{"formula": "P42/nmc tetragonal ZrO2 containing 6.25% germanium on the metal sites", "case": "lattice-matched to the polar phase's (111) plane under -3% biaxial strain, own minimum-energy orientation, cation disorder from a single Zr30Ge2O64 SQS", "xc": "GGA-PBEsol", "remark": "not checked against measurements; the tetragonal cell is distorted, and is tetragonal only on average", "shortest axis of the pseudocubic unit cell [Å]": 5.048, "pseudocubic lattice parameter bpc, with apc ≤ bpc ≤ cpc [Å]": 5.057, "pseudocubic long-axis length [Å]": 5.239}
{"formula": "antipolar orthorhombic (Pbca) Hf0.5Zr0.5O2 with Ca on 3.12% of the cation sites and compensating vacancies on 1.56% of the O sites", "case": "clamped to the polar phase's (111) plane at +2% biaxial strain, in its own lowest orientation, one quasi-random Zr16Hf15CaO63 cell", "xc": "r2SCAN+rVV10", "remark": "not checked against measurements", "shortest axis of the pseudocubic unit cell [Å]": 5.076, "pseudocubic lattice parameter bpc, with apc ≤ bpc ≤ cpc [Å]": 5.123, "pseudocubic long-axis length [Å]": 5.295}
{"formula": "antipolar Hf0.5Zr0.5O2, orthorhombic, SG 61 (Pbca)", "case": "lattice-matched to the polar phase's (001) plane under -3% biaxial strain, own minimum-energy orientation, cation disorder from a single Hf16Zr16O64 SQS", "xc": "r²SCAN", "remark": "not checked against measurements", "shortest axis of the pseudocubic unit cell [Å]": 4.899, "pseudocubic lattice parameter bpc, with apc ≤ bpc ≤ cpc [Å]": 5.109, "pseudocubic long-axis length [Å]": 5.292}
{"formula": "tetragonal (P42/nmc) phase of Hf0.5Zr0.5O2 doped with Y on 12.5% of cation sites, with 3.12% of the O sites vacant for charge compensation", "case": "fully relaxed, single Hf14Zr14Y4O62 SQS", "xc": "HSE", "remark": "not checked against measurements; the tetragonal cell is distorted, and is tetragonal only on average", "shortest axis of the pseudocubic unit cell [Å]": 5.113, "pseudocubic lattice parameter bpc, with apc ≤ bpc ≤ cpc [Å]": 5.113, "pseudocubic long-axis length [Å]": 5.160}
{"formula": "tetragonal (P42/nmc) Hf0.5Zr0.5O2 with Y on 12.5% of the cation sites, Ce on 6.25% of the cation sites and compensating vacancies on 3.12% of the O sites", "case": "stress-free, one quasi-random Hf13Zr13Y4Ce2O62 cell", "xc": "GGA-PBEsol", "remark": "the tetragonal cell is distorted, and is tetragonal only on average; nearer to cubic than to tetragonal", "shortest axis of the pseudocubic unit cell [Å]": 5.126, "pseudocubic lattice parameter bpc, with apc ≤ bpc ≤ cpc [Å]": 5.135, "pseudocubic long-axis length [Å]": 5.140}
{"formula": "t-ZrO2 (space group P42/nmc) co-doped with 6.25% La and 6.25% Ga on cation sites plus 3.12% compensating V_O per O site", "case": "fully relaxed, single Zr28La2Ga2O62 SQS", "xc": "HSE", "remark": "not checked against measurements; the tetragonal cell is distorted, and is tetragonal only on average", "shortest axis of the pseudocubic unit cell [Å]": 5.109, "pseudocubic lattice parameter bpc, with apc ≤ bpc ≤ cpc [Å]": 5.161, "pseudocubic long-axis length [Å]": 5.165}
{"formula": "non-polar orthorhombic (Pbcn) HfO2 with Al on 6.25% of the cation sites and F on 3.12% of the anion sites", "case": "stress-free, one quasi-random Hf30Al2O62F2 cell", "xc": "LDA", "remark": "not checked against measurements", "shortest axis of the pseudocubic unit cell [Å]": 4.861, "pseudocubic lattice parameter bpc, with apc ≤ bpc ≤ cpc [Å]": 5.117, "pseudocubic long-axis length [Å]": 5.609}
{"formula": "t-ZrO2 (space group P42/nmc) co-doped with 3.12% Gd and 3.12% Sc on cation sites plus 1.56% compensating V_O per O site", "case": "fully relaxed, single Zr30GdScO63 SQS", "xc": "HSE", "remark": "not checked against measurements", "shortest axis of the pseudocubic unit cell [Å]": 5.087, "pseudocubic lattice parameter bpc, with apc ≤ bpc ≤ cpc [Å]": 5.087, "pseudocubic long-axis length [Å]": 5.189}